## intermetallic Li3Cr2Zn3 (space group P4mm), ε_biax = +0.5% in the (001) plane
LDA results
calculated VBM–CBM gap: 0.00 eV

## germanium monoselenide (GeSe), freestanding sheet
HSE06@PBE results
calculated VBM–CBM gap: 1.25 eV

## tetragonal barium titanium oxide (space group P4mm)
HSE results
calculated VBM–CBM gap: 3.24 eV
experiment: band gap = 3.1 eV (single crystal)

## SnCdSe2, sheet, on the lattice of SnHgSe2
SCAN results
remark: doubtful
ionization potential (IP): 5.67 eV

## Cd2Sn2C3 (cadmium tin carbide) (space group R3m)
GGA-PBE results
remark: doubtful: it includes the strain energy of another functional's geometry
E_form: 1.14 eV/atom

## CuBiTe2 (copper bismuth telluride) (space group R-3m)
MS2 results
density of states within about 0.2 eV of the Fermi energy: 0.320 states/eV per atom
average band velocity magnitude at EF: 6.671 10⁵ m/s

## VSi (space group Fm-3m)
GGA-PBEsol results
E_form: -0.04 eV/atom

## NbSnS2Se2 (space group P2/m), ε_biax = -0.8% in the (100) plane
PBE+D3(BJ) results
lattice parameter along the a axis: 5.816 Å
lattice parameter b: 3.552 Å
c: 6.482 Å
ρ: 5.377 g/cm^3
average nearest-neighbour interatomic distance: 2.532 Å
min. Sn–1NN distance: 2.601 Å